First-principles data

trigonal MgGeN2 (P3m1) was studied in PET-MAD-S 1.6 (machine-learned potential), where its Hill shear modulus equals 83.70 GPa, its Young's modulus E in the Hill approximation equals 208.6 GPa, its elastic constant C11 equals 261.9 GPa, its elastic constant C12 equals 90.48 GPa, its elastic constant C13 equals 53.77 GPa and its elastic constant C33 equals 311.1 GPa.
Nb4W3Mo (Pm) (-1.5% biaxial strain in the (001) plane) was studied in PET-MAD-S 1.6 (machine-learned potential), where its volume equals 16.7 Å³ per atom.
triclinic Ga6P3As2Sb (P1) was studied in hybrid DFT (HSE06), where its computed energy band gap equals 1.28 eV.
orthorhombic MoW2Si6 (C222) (+1.2% equibiaxial strain in (100)) was studied in PET-OMat-S (machine-learned potential), where its strain-induced change in total energy equals 5.525 meV atom⁻¹ and its average of the two in-plane principal stresses (tension taken as positive) equals 5.220 GPa.